cubic Sr2TiSnO6 (space group Fm-3m) by DFT (r2SCAN) → ΔH_f -2.99 eV atom⁻¹
hexagonal TiMo2TaS8 (space group P-6m2), Ta_Mo^0 defect, 36 atoms per supercell, pure elements as reference by r2SCAN+rVV10 → defect formation energy -0.68 eV
tetragonal ZrSe (space group I41md) by DFT (r2SCAN) (remark: doubtful) → k at 589 nm 2.642
WTiMo2S8 (space group Pmm2), Re substituting for Mo (site 2 of 2), 1 in 4 by rVV10 → ΔE_sub 0.33 eV